{"formula": "MnFePtNi5", "sg": "Immm", "xc": "SevenNet-0 (machine-learned potential)", "bulk elastic modulus [GPa]": 168}
{"formula": "WZrS2Se2", "sg": "Pm", "xc": "GFN1-xTB (tight binding)", "remark": "doubtful: it relaxed to a cell whose proportions differ from the given one's by over 8%", "bulk elastic modulus [GPa]": 52}
{"formula": "platinum monosilicide (PtSi)", "sg": "Pm-3m", "case": "fixed CoSi cell", "xc": "DFT-PBE", "bulk elastic modulus [GPa]": 676}
{"formula": "HfTaNbN3", "sg": "Cm", "xc": "MACE-MPA-0 (machine-learned potential)", "bulk elastic modulus [GPa]": 321}
{"formula": "AlGaP2", "sg": "P-4m2", "xc": "GFN1-xTB (tight binding)", "bulk elastic modulus [GPa]": 70}
{"formula": "Sc3In2GaN6", "sg": "P3m1", "xc": "PET-OMAD-S (machine-learned potential)", "bulk elastic modulus [GPa]": 189}
{"formula": "In3GaTe2Se2", "sg": "P3m1", "xc": "PET-OMAD-S+D3(BJ) (machine-learned potential)", "bulk elastic modulus [GPa]": 34}
{"formula": "half-Heusler ScNiBi", "xc": "CHGNet 0.3.0 (machine-learned potential)", "bulk elastic modulus [GPa]": 90}
{"formula": "tungsten(IV) sulfide (WS2)", "sg": "P63/mmc", "xc": "DFT (LDA)", "bulk elastic modulus [GPa]": 62, "observed": "bulk modulus 61 GPa"}
{"formula": "YTi2TaO8", "sg": "I-4m2", "xc": "MACE-MPA-0 (machine-learned potential)", "bulk elastic modulus [GPa]": 187}
{"formula": "CrW", "sg": "Cmmm", "xc": "DFT-PBE", "bulk elastic modulus [GPa]": 273}
{"formula": "Se3Cl2", "sg": "P21/c", "xc": "SevenNet-l3i5+D3(BJ) (machine-learned potential)", "bulk elastic modulus [GPa]": 14}